Calculated properties

Calculations on a sheet of WMo2S6 (+1.5% biaxial strain in its plane) with rev-vdW-DF2 yield a hole effective mass (harmonic mean over directions) of 2.563 m₀.